First-principles data

- Pd₃Co in C2/c, no. 15: DFT-LDA net spin moment 0.8 μB per atom; vs experiment: Pd3Co (phase not stated): saturation moment per atom = 0.85 μB (extrapolated to 0 K and infinite field, magnetic induction)
- Ba₂H₆CoO₆ in P2₁/c, no. 14, +1.2% equibiaxial strain in (010): DFT (PBE) net spin moment 0.2 μB per atom
- CoCuAl in Imma, no. 74, under 4 GPa pressure: DFT (PBEsol) net spin moment 0.3 μB per atom
- MnNi₂Zn in Pmmm, no. 47: DFT-LDA net spin moment 1.1 μB per atom
- VMn₂Co₆Pd₃ in R3̄m, no. 166: DFT (PBE) net spin moment 1.0 μB per atom
- CoPtAl₂ in Fm3̄m, no. 225, fixed CoNiAl₂ cell: DFT (PBEsol) net spin moment 0.2 μB per atom
- BaCoSO in Cmcm, no. 63: PBEsol+U net spin moment 0.8 μB per atom
- rutile-type NiF₂: DFT (PBE) net spin moment 0.0 μB per atom
- Mn₃Al in I4/mmm, no. 139, +1% equibiaxial strain in (001): DFT (PBE) net spin moment 0.3 μB per atom
- Fe₂Co₂Pd₃Ni in P2/m, no. 10, +0.8% equibiaxial strain in (001): PW91 net spin moment 1.4 μB per atom
- Mn₂Fe₃PtNi₄ in P4mm, no. 99: DFT (PBE) net spin moment 1.8 μB per atom
- MnZnTiO4 in Imma, -0.75% uniaxial strain along [001]: DFT (PBE) net spin moment 0.7 μB per atom
- hcp Ni in P6₃/mmc, no. 194: DFT (PBE) (remark: doubtful) net spin moment 0.6 μB per atom; vs experiment: Ni (Fm-3m): saturation moment per atom = 0.6 μB (bulk)
- SrV₄Au₃O₁₂ in P1̄, no. 2: PBE+U net spin moment 0.1 μB per atom
- FeCoSn₂ in P6/mmm, no. 191, +2.4% equibiaxial strain in (0001): DFT (PBE) net spin moment 0.5 μB per atom
- half-Heusler IrMnSb: DFT (PBE) net spin moment 1.1 μB per atom; vs experiment: saturation moment per atom = 1.27 μB (C1_b half-Heusler)